Simulation summary

C on O's site next to Ta on Hf's site in monoclinic HfO2 (space group P21/c) (charge -2, spin 1/2, on the O site with 4 Hf at a mean 2.20 Å, about C1 symmetry, nucleus: Hf with 7 O at 2.05 to 2.27 Å, 3.4 Å from the atom with the most spin) was studied in r2SCAN on HSE06 geometries, where its N↑ − N↓ in the atom's Voronoi cell equals 0.012 electrons.

Within PBEsol on HSE06 geometries, the P–vacancy complex (PSi–VSi) in ZrSiO4 (space group I4_1/amd, tetragonal) (charge 0, spin 1/2, about Cs symmetry, nucleus: O with 1 O at 1.30 Å and 2 Zr at 2.15 to 2.85 Å, with the most spin, mean of 2 alike) is found to have an isotropic hyperfine interaction with the oxygen-17 nucleus of -17.2 MHz, an axial component of the ¹⁷O hyperfine tensor, (A∥ − A_iso)/2 of -80.9 MHz, a C_Q(¹⁷O) of -13.1 MHz and a N↑ − N↓ in the atom's Voronoi cell of 0.483 electrons.

Within r2SCAN molecular dynamics, a recoiling B atom in BN (hexagonal BN structure, bonded to 3 N, 192-atom cell at 0 K, at r2SCAN+rVV10's lattice, kicked along [-1 0.31 0.69 0.57], 47° from pointing at a bonded neighbour, on a line that passes 0.8 Å from the N atom 4.0 Å ahead, one trajectory after a recoil of 42.8 eV) is found to have a displacement of the primary knock-on atom from its lattice site at 257.78 fs of 2.73 angstrom.

An In atom (bonded to 5 O; to 6 O without the defect; 2.57 Å from the defect) at interstitial H (charge +1; as a hydroxyl; nearest metals Zn at 2.6 Å, In at 2.6 Å, Ga at 2.6 Å, In at 2.7 Å and Zn at 2.8 Å) in amorphous-phase InGaZnO4 was studied in LAK on r2SCAN geometries (remark: such values missed their lab check, which had only other elements; a learned potential made the glass; includes a lasting rearrangement of the glass), where its C_Q (e²qQ/h) of ¹¹⁵In equals -229 MHz.

The C–vacancy complex (CAs–VAs) in zinc-blende GaAs (charge -1, spin 1/2, about C1 symmetry, nucleus: As with 4 Ga at 2.44 to 2.51 Å, 2.48 Å from the atom with the most spin) was studied in HSE06 (remark: this charge is never the stable one; the isotropic part lacks core polarization; in a test radical the isotropic part was over 25% off the all-electron value), where its smallest-magnitude principal value of the ⁷⁵As hyperfine tensor equals 101 MHz, its intermediate-magnitude principal value of the ⁷⁵As hyperfine tensor equals 106 MHz and its largest-magnitude principal value of the ⁷⁵As hyperfine tensor equals 158 MHz.

Within r2SCAN ΔSCF on r2SCAN+rVV10 geometries, a Ga atom (in Cl2Ga; bonded to 2 Cl, and to 2 O of the surface) of the adsorbed product of the step O-H* + GaCl3 → O-GaCl2* + HCl on (0001) face of wurtzite-structure ZnO after hydroxylation, carrying 5.6 OH bridges per nm² (adsorption density 0.92 nm⁻²) (remark: its lab check passed, but had no case like this; the slab has an unscreened polarization field; the slab's own field lowers the top's lines by roughly 0.2 eV against the substrate's; its calibration, in a metal, may not carry over; the product may have lower forms) is found to have a binding energy E_b of the gallium 2p3/2 level with respect to the vacuum level of the surface without adsorbates (calibrated to one measured line) of 1121.13 eV.

The reaction Nb-O + NH3 → Nb-NH2 + H-O of one molecule with one Nb-O bond in vitreous Nb2O5 (reacted configuration for one typical 2.05 Å bond, starting first shell of attacked Nb: 7 O, of departing O: 2 Nb, starting angle at O 110°) was studied in r2SCAN+rVV10 (remark: a learned potential made the glass; other bonds change too; the attacked bond doesn't fully break), where its net Bader charge of the niobium atom under attack equals 2.84 e, its Bader effective charge of the departing O atom equals -1.24 e, its net atomic charge of the molecule's N from Bader analysis equals -1.28 e and its net Bader charge on the transferring H equals 0.66 e.

The adsorbed product of the step O-H* + Y(MeCp)3 → O-Y(MeCp)2* + MeCpH on α-cristobalite SiO2(101) with 4.9 single silanols per nm² (coverage 0.61 per nm²) was studied in r2SCAN on r2SCAN+rVV10 geometries (remark: the product may have lower forms), where its change in vacuum level on adsorption (after minus before) equals -0.14 eV.

Within r²SCAN, the Hf–Hf complex (HfAl–HfAl) in wurtzite AlN (space group P6_3mc, hexagonal) (charge -2, atom: Al with 4 N at 1.76 to 1.90 Å, 3.4 Å from the defect) is found to have a ground-state Bader charge of Al of 2.39 e and an Al Bader charge variation ΔQ with respect to the perfect lattice of -0.01 e.

Si–Si bond breaking by F⁻ attack on Si(SiH3)F2-SiH3 in water (cluster model for Si) (no added explicit water, 1 mol L⁻¹ etchant, associative reaction path) was studied in PBE0-D3(BJ)/SMD//B3LYP-D4 (remark: this method missed its lab check; rough, as its top isn't a saddle; with so few waters the barrier may be far off), where its Gibbs free energy of activation ΔG‡ at 25 °C for the greatest climb from the reactants or any previously reached minimum equals 74.0 kJ mol⁻¹ and its per-bond log10 TST rate (rate in s⁻¹) for 1 M etchant at T = 25 °C equals -0.2.

The reaction PH2C(CH3)3(g) → PHC(CH3)3* + H* (dissociative adsorption; PHC(CH3)3 goes to the In atom and H to the As atom) at a threefold atom at the trench's edge and the dimer atom that it bears (bare In and bare As) on clean InAs(001) β2(2×4) (2.96 nm² surface cell) was studied in r2SCAN+rVV10, where its TS distance between the P and In atoms that become bonded equals 2.55 angstrom, its TS distance between the H and As atoms that become bonded equals 1.78 angstrom, its transition-state interatomic distance of the P–H bond broken in the reaction equals 1.79 angstrom and its ν_i(TS), lower bound equals 707 cm^-1.

Within TASK, Si on C's site near the interface of SiO2 on 4H-SiC(1-100) (2.1 Å into the 4H-SiC from interface 2, at a site bonded to 4 Si) (remark: one site in one model; includes a wider rearrangement of the stack; its rebonding leaves an atom further out short of a bond; not converged with the cell's size; its depth differs with its charge; the same calculation in HSE06 missed its lab check) is found to have an effective correlation energy U for defect charge q = +3 of -0.21 eV.

The reaction SnCl4(g) → SnCl3* + Cl* (dissociative adsorption; SnCl3 goes to the Ge rest atom and Cl to the Ge adatom) at an adatom and the nearest rest atom (bare Ge and bare Ge) on clean Ge(111)-(2×2) with adatoms (1.66 nm² surface cell) was studied in HSE06-D3(BJ)//r2SCAN+rVV10 (remark: r2SCAN+rVV10 missed its lab check on barriers), where its barrier height referenced to the adsorbed state equals 0.04 eV, its E_TS relative to separated reactants equals -1.42 eV and its energy barrier of the reverse step equals 0.99 eV.

A Sn atom (bonded to 4 N, and to O of the surface) of intact adsorbed Sn(NMe2)4 on hydroxylated m-ZrO2(-111) slab with 4.5 bridge-bonded OH per nm² of surface (adsorption density 0.75 nm⁻²) was studied in r2SCAN+rVV10 (remark: a bond of the surface opens), where its smallest bond length d(Sn–N) equals 2.06 angstrom, its distance from Sn to its farthest bonded N neighbor equals 2.16 angstrom, its adsorbate–surface Sn–O bond length equals 2.27 angstrom and its height above the topmost non-hydrogen atom of the adsorbate-free surface equals 1.8 angstrom.

The etch step XeF2(g) → F (on 1 Zn) + XeF (on 1 S) (XeF2 breaking its Xe-F bond) on clean ZnS(110) in the B3 (zinc-blende) structure (1.22 nm² surface cell) was studied in HSE06-D3(BJ)//r2SCAN+rVV10 (remark: not checked against measurements), where its E_ads of the reactant prior to reaction (more negative = stronger binding) equals -0.63 eV and its ΔE from the separated reactants to the product equals -0.53 eV.

Be on Ga's site next to Si on Ga's site in β-Ga2O3 (space group C2/m) (charge +1, spin 1/2, on the Ga site with 4 O at a mean 1.84 Å and the Ga site with 4 O at a mean 1.84 Å, about Cs symmetry, nucleus: Ga with 6 O at 1.92 to 2.08 Å, 4.2 Å from the atom with the most spin, mean of 2 alike) was studied in DD-PBE0 on HSE06 geometries (remark: the isotropic part lacks core polarization), where its ⁶⁹Ga isotropic hyperfine coupling equals -3.00 MHz and its ⁶⁹Ga anisotropic hyperfine parameter b (A∥ = a + 2b) equals 0.22 MHz.

Within r2SCAN+rVV10//rev-vdW-DF2, COOH adsorbed at Ru(0001) with 1.3 nm⁻² of pre-adsorbed chd (1.59 nm² cell, chd: 1,3-cyclohexadiene) (remark: the same calculation in rev-vdW-DF2 missed its lab check on clean surfaces; the search may have missed a lower arrangement of the layer) is found to have a formation energy referenced to gas-phase H2O, CH4 and H2 of 1.09 eV.

Within r2SCAN+rVV10, initially bare CoSi2(111), ending in a Si-Co-Si trilayer, after adsorbing 8.2 S per nm² (1.10 nm² cell) (remark: a rebuilt layer, which a real surface needn't reach; from a provisional projection) is found to have a mean ICOHP per S–Si bond, added S with 2 Si neighbours of -6.04 eV and a mean S-Si bond order (ICOBI) for added S bonded to 2 Si of 0.87.

Within HSE06, a Ta-for-Al substitution (TaAl) in sapphire (Al2O3) (charge -3, spin 1/2, about C1 symmetry, nucleus: Al with 6 O at 1.86 to 2.07 Å, 3.59 Å from the atom with the most spin) (remark: this charge is never the stable one; the isotropic part lacks core polarization) is found to have an a_iso(²⁷Al) of 12.4 MHz and a ²⁷Al anisotropic hyperfine constant b (A∥ = a + 2b) of 0.87 MHz.

The etch step CH3Cl(g) → CH3 (on 1 Ru) + Cl (on 1 Ru) (CH3Cl breaking its C-Cl bond) on clean RuO2(110) surface (1.18 nm² surface cell) was studied in rev-vdW-DF2//r2SCAN+rVV10 (remark: not checked against measurements; its electronic state is in doubt; r2SCAN+rVV10's magnetism here may be an artefact), where its E(TS) − E(adsorbed state) equals 1.15 eV, its transition state energy with respect to the separated reactants equals 0.14 eV and its E_b,rev equals 1.04 eV.

Within GGA-PBEsol, substitutional Al on the Zr site at a prismatic ⟨a⟩ edge dislocation in Zr (space group P6_3/mmc, hexagonal) (slip vector 1/3⟨11-20⟩, slip plane (1-100), dislocation line parallel to [0001], linear defect density 1 per 10.2 Å) is found to have a d_NN(Al) at the dislocation core of 2.83 angstrom, a Löwdin atomic charge of Al at the dislocation core of -0.59 e, a separation between the most favourable binding site and the centre of the dislocation core of 1.7 angstrom and an excess Voronoi volume of its most stable site in the clean dislocation core of -4.2 %.

Within HSE06, the F–O complex (F_i–O_i) in c-Si (N↑ − N↓ equivalent to 0 μB at q = +1 and 1 μB at q = 0) (remark: one charge is never the lowest (negative U); such energies were too low in their lab check) is found to have a vertical excitation energy from the defect level to the CBM, initial charge state 0 of 0.62 eV and an E_em for hole capture at q = 0 (vertical, if radiative) of 0.52 eV.

Within PBEsol ΔSCF on HSE06 geometries, an O atom (bonded to 3 Zn at 1.94 to 2.08 Å and 1 In at 2.21 Å; 4.9 Å from the defect's centre; 3.3 Å into the amorphous InGaZn4O7 from the interface) at an O vacancy with added N (charge +2; spin moment 1 μB; 0.6 Å into the amorphous HfO2 from the interface) in a stack of amorphous InGaZn4O7 with an amorphous HfO2 overlayer (remark: atoms' shifts narrowly missed their lab check; one small model of the interface; the mean of any spin-split line; includes a wider rearrangement of the stack) is found to have a ΔE_B(O 1s) referenced to the average line position inside the a-InGaZn4O7 layer without the defect of 0.30 eV.

Within HSE06, the B–O complex (BSi–ON) in sinoite (Si2N2O) (charge +1, spin 1/2, about C1 symmetry, nucleus: N with 3 Si at 1.70 to 1.75 Å, 2.72 Å from the atom with the most spin) is found to have a l = 1 component of the spin population in the atom's PAW sphere of 0.037 electrons.

Al-substituted Pbca HfO2 (antipolar orthorhombic), Al/(all cations) = 12.5%, compensating O vacancy site fraction = 3.12% (coherent with the (111) plane of the polar phase at 0% biaxial strain, in its own most stable orientation, one SQS supercell (Hf28Al4O62)) was studied in GGA-PBEsol (remark: not checked against measurements; a more distorted form of the stress-free polar phase is lower), where its relative energy with respect to the ferroelectric Pca2_1 film equals 3.3 meV per formula unit.

the reaction Ir(C2H4)2(acac)* → Ir(C2H4)(acac)* + C2H4* on Ir(111) precovered with 23.0 B per nm² (1.61 nm² cell, acac: acetylacetonate) was studied in rev-vdW-DF2 (remark: this method missed its lab check on clean surfaces' barriers; the layer has a lower arrangement that the search missed; the search may have missed a lower arrangement of the layer; DFT didn't follow the whole path), where its intrinsic activation energy of the surface step, from the adsorbed reactant equals 0.84 eV and its E_TS − E(gas-phase reactant) equals -1.88 eV.

CF2 on GaN(10-10) with each top-layer Ga capped by one F and each top-layer N by one H (coverage 1.01 per nm², reacted: CF3 (with F from the surface, on Ga)) was studied in ωB97M-V//r2SCAN+rVV10 (remark: not checked against measurements; other products may be lower), where its reactive chemisorption energy, gas-phase reference (negative = exothermic) equals -1.28 eV.

The reaction Ga(CF3COO)2* + F* + CF3COOH(g) → Ga(CF3COO)3* + HF(g) at a top Ga atom (originally bonded to 5 F) on GaF3(01-12) slab at its fivefold-coordinated site (2.01 nm² surface cell) was studied in rev-vdW-DF2//r2SCAN+rVV10 (remark: not checked against measurements; a state may be metastable), where its reaction energy of the ligand's uptake equals 0.71 eV.

iPr-dad adsorbed on Ni/Si-terminated NiSi(010) (axes b < a < c) (iPr-dad: 1,4-diisopropyl-1,4-diazabutadiene) was studied in detailed balance with unit sticking on optB88-vdW//rev-vdW-DF2 (remark: the same calculation in rev-vdW-DF2 missed its lab check on binding energies), where its log₁₀ of the desorption rate coefficient in s⁻¹ at 200 °C equals -14.7, its log₁₀ of the desorption rate coefficient in s⁻¹ at 300 °C equals -8.7 and its log₁₀ of the desorption rate coefficient in s⁻¹ at 400 °C equals -4.5.

An O atom (neighbours Ga at 1.88 Å (which has 5 O), Ga at 1.91 Å (3 O), Ga at 1.99 Å (6 O); 3.51 Å from the defect) at an O vacancy holding one H (charge 0; as H on metal; the missing O was bonded to 3 Ga; nearest metals Ga at 2.0 Å, Ga at 2.0 Å, Ga at 2.1 Å, Ga at 3.2 Å and Ga at 3.4 Å) in amorphous Ga-Zn oxide (Ga:Zn = 5:1) was studied in LAK on r2SCAN geometries (remark: a learned potential made the glass; it may ionize in a larger cell; this form is never the stable one in HSE06), where its site-projected s spin magnetisation (PAW sphere) equals 0.011 electrons and its p contribution to the atom's net spin in its projector augmented-wave (PAW) sphere equals 0.045 electrons.

Within HISS, an O vacancy in amorphous In-Ga-Zn oxide (In:Ga:Zn = 10:1:1) (177-atom sample no. 7, Fermi level at the conduction band minimum, against ½O2) (remark: a learned potential made the glass; not checked against measurements) is found to have a minimum formation energy among the sites for charge +2 of 1.98 eV.

AlH(acac) on RuAl(110) terminated by both Al and Ru (acac: acetylacetonate) was studied in r2SCAN+rVV10//rev-vdW-DF2 (remark: the same calculation in rev-vdW-DF2 missed its lab check; the slab's lower magnetic state isn't used), where its formation energy ΔE_f with respect to solid aluminum and gaseous CH4, H2O and H2 equals 1.54 eV.